DFT results

Calculations on MnNi9Zn2 (#123) with r2SCAN meta-GGA yield a formation energy of -0.13 eV per atom.

Calculations on BaGe7N10 (Pc) with r2SCAN meta-GGA yield a formation energy of -0.29 eV per atom.